PBE predicts that Lu3ScGa2Al2O12 [R3] (remark: doubtful: the cell and its end members may not have kept one structure) has an energy of mixing from Lu2GaAlO6 and Sc2GaAlO6 in the R3 structure of 4.569 meV/atom.